clean Si(001)-2x1, reaction Si2H6(g) → Si2H5* + H* (dissociative adsorption; Si2H5 goes to the Ge atom and H to the Si atom) at the two atoms of one dimer (bare Si and bare Ge), A = 2.36 nm² per surface cell by r2SCAN+rVV10 -> d(Si–Ge) at the TS (bond formed) 2.86 Å, d(H–Si) at the TS (bond formed) 1.59 Å, TS bond length of the Si–H bond that is cleaved 1.76 Å, lower bound on the imaginary vibrational wavenumber of the transition state 134 1/cm
hydrogen-passivated (2×1) reconstruction of the germanium (001) surface, outside the reaction site, reaction SiCl4(g) → SiCl3* + Cl* (dissociative adsorption) at the two atoms of one dimer (bare Ge and bare Ge), A = 2.56 nm² per surface cell by r2SCAN+rVV10 -> d(Si–Ge) at the TS (bond formed) 2.79 Å, d(Cl–Ge) at the TS (bond formed) 3.72 Å, TS bond length of the Si–Cl bond that is cleaved 2.08 Å, lower bound on the imaginary vibrational wavenumber of the transition state 50 1/cm